First-principles data

hybrid DFT (HSE06) predicts that an O vacancy occupied by a single H atom in amorphous In-Ga-Sn-O (In:Ga:Sn = 1:1:1) (remark: a learned potential made the glass; not checked against measurements) has a standard deviation of the per-H reaction energy for H uptake by the vacancy from H2 gas across sites, charge state 0 when empty, +1 when filled, E_F at the conduction band minimum of 0.51 eV and a standard deviation of the per-H reaction energy for H uptake by the vacancy from H2 gas across sites, charge state +2 when empty, +1 when filled, E_F at the conduction band minimum of 0.34 eV.